Calculated properties

Task: estimate the B2GP-PLYP-D3(BJ)//ωB97X-D3(BJ) result for electron attachment to an isolated Sn(SiH3)2 molecule with dissociation into neutral Sn(SiH3) and the SiH3⁻ anion (remark: not checked against measurements).
Answer: thermochemical threshold at 0 K 0.99 eV

Q: What does PBE0-D3(BJ)//ωB97X-D3(BJ) give for the gas-phase dissociative ionization e⁻ + SO2F → SO2⁺ + F + 2 e⁻ (remark: not checked against measurements)?
A: The thermochemical threshold at 0 K is 14.20 eV.

Task: estimate the r2SCAN-D4//ωB97X-D3(BJ) result for electron-impact ion-pair formation from gas-phase AsO2I giving AsOI⁺ and O⁻ (remark: not checked against measurements).
Answer: thermochemical threshold at 0 K 11.20 eV

Q: What does r2SCAN-D4//ωB97X-D3(BJ) give for electron-impact ion-pair formation from gas-phase AlF(OH)2 giving Al(OH)2⁺ and F⁻ (remark: not checked against measurements; a structure keeps a stray imaginary mode)?
A: The thermochemical threshold at 0 K is 10.71 eV.

Q: What does r2SCAN-D4//ωB97X-D3(BJ) give for dissociative electron attachment to gas-phase W(CO)2(NH3) producing W(CO)2⁻ and NH3 (remark: not checked against measurements)?
A: The thermochemical threshold at 0 K is -0.20 eV.

Task: estimate the B2GP-PLYP-D3(BJ)//ωB97X-D3(BJ) result for the gas-phase ion-pair formation e⁻ + As(OEt) → As⁻ + OEt⁺ (rearranged) + e⁻ (remark: not checked against measurements).
Answer: thermochemical threshold at 0 K 8.32 eV

Task: estimate the ωB97M-V//ωB97X-D3(BJ) result for the gas-phase ion-pair formation e⁻ + CNMe → CH2NC⁺ + H⁻ + e⁻ (parent molecule: methyl isocyanide) (remark: not checked against measurements).
Answer: thermochemical threshold at 0 K 12.56 eV

Task: estimate the B2GP-PLYP-D3(BJ)//ωB97X-D3(BJ) result for the gas-phase dissociative electron attachment e⁻ + Ti(OMe)3(SMe) → Ti(OMe)3 + SMe⁻ (remark: not checked against measurements).
Answer: thermochemical threshold at 0 K 1.31 eV

Q: What does r2SCAN-D4//ωB97X-D3(BJ) give for the gas-phase dissociative ionization e⁻ + POBr3 → POBr2⁺ + Br + 2 e⁻ (remark: not checked against measurements)?
A: The thermochemical threshold at 0 K is 11.46 eV.

Task: estimate the r2SCAN-D4//ωB97X-D3(BJ) result for dissociative ionization of gaseous CH3CCl3 into CCl3CH2 + H⁺ + 2 e⁻ by electron impact (parent molecule: 1,1,1-trichloroethane).
Answer: thermochemical threshold at 0 K 17.75 eV

Task: estimate the r2SCAN-D4//ωB97X-D3(BJ) result for the gas-phase dissociative ionization e⁻ + ScMe2(OH) → ScMe2 + OH⁺ + 2 e⁻ (remark: not checked against measurements).
Answer: thermochemical threshold at 0 K 18.36 eV

Task: estimate the ωB97M-V//ωB97X-D3(BJ) result for the gas-phase dissociative ionization e⁻ + SiH3(NsBu2) → SiH2(NsBu2)⁺ + H + 2 e⁻ (remark: not checked against measurements).
Answer: thermochemical threshold at 0 K 9.65 eV